Simulation summary

At the MACE-MPA-0 (machine-learned potential) level, MgZnGe2O6 in R3, No. 146 shows a K0 of 159 GPa. At the PET-OMAD-S (machine-learned potential) level, Tl2PbSnTe4 in C2/m shows a K0 of 37 GPa. At the vdW-DF level, InGaS2 in R3m, No. 160 shows a K0 of 23 GPa. At the PET-MAD-S 1.6 (machine-learned potential) level, Cu3InGa2S3Se3 in P31m shows a K0 of 67 GPa. Experimentally, Al (Fm-3m) has a bulk modulus of 72.2 GPa (300 K). At the r2SCAN+rVV10 level, Al in Fm-3m shows a K0 of 93 GPa. At the PET-OMat-S (machine-learned potential) level, YSc2N3 in P-3m1 shows a K0 of 176 GPa. At the DFT-PBE level, Mg2Zn2S3Te in Amm2, No. 38 shows a K0 of 53 GPa. According to DFT-PBE, YAl3N4 in Cmmm, No. 65 has a K0 of 209 GPa.